DFT results

## a-SiO2 with a surface OH coverage of 4.1 per nm², reaction O-[C3H9Si]* + Si(NCO)4 → O-Si(NCO)3* + [C3H9Si]NCO at a full inhibitor layer of (dimethylamino)trimethylsilane (bound by SiMe3(NMe2) + H* → SiC3H9* + C2H7N; 2.8 per nm²), less one molecule per cell,, slab cell with a surface area of 1.45 nm²
r2SCAN+rVV10 results
remark: one patch of a glass that a learned potential made; the slab has a lower form
shorter of the two reacting Si-N distances at the TS: 1.79 Å
longer reacting Si-N distance at the transition state: 2.10 Å
shorter of the two reacting Si-O distances at the TS: 1.83 Å
longer reacting Si-O distance at the transition state: 2.19 Å